DFT results

formula, space group, system, theory, remark, result
Al2GaY, "P4/mmm, tetragonal", -, r2SCAN, -, cell parameter a 4.225 angstrom; cell parameter along the c axis 4.261 angstrom
ZrSc6S8, "Fm-3m, cubic", "Cl-for-S substitution (Cl_{S}) (6-fold site), substitution level 1/32", PET-OMat-S (machine-learned potential), -, substitution energy E_sub 1.24 eV
Zr2Mg3, "R-3m, rhombohedral", -, MS1, doubtful: it includes the strain energy of another functional's geometry, ΔE_f 0.03 eV per atom
MoCo2Si3, "R3m, rhombohedral", -, mBEEF, -, theoretical largest energy gap near the Fermi level 0.396 eV; theoretical energy gap between occupied and unoccupied states 0.396 eV